First-principles data

Crystal	Case	Functional	Remark	Result
AlN (aluminium nitride)	Y–Zr complex (Y<sub>Al</sub>–Zr<sub>Al</sub>), charge -1, spin 1, about Cs symmetry, nucleus: Al with 4 N at 1.86 to 1.94 Å, 3.31 Å from the atom with the most spin	r2SCAN on HSE06 geometries	sensitive to the k-mesh	quadrupole coupling constant C<sub>Q</sub>(²⁷Al) 5.60 MHz; ∫(ρ↑ − ρ↓) dV over the atom's Voronoi cell 0.007 electrons
alpha-aluminum(III) oxide	Al-site Ag (Ag<sub>Al</sub>), charge 0, spin 1, about C3 symmetry, nucleus: Al with 6 O at 1.86 to 1.99 Å, 2.72 Å from the atom with the most spin	HSE06	-	quadrupole coupling constant C<sub>Q</sub>(²⁷Al) 3.25 MHz; quadrupolar asymmetry parameter η<sub>Q</sub> 0.00; ∫(ρ↑ − ρ↓) dV over the atom's Voronoi cell -0.005 electrons; integrated s spin density inside the atomic PAW sphere -0.001 electrons; l = 1 component of the spin population in the atom's PAW sphere -0.002 electrons; d-orbital spin population in the atom's PAW sphere -0.001 electrons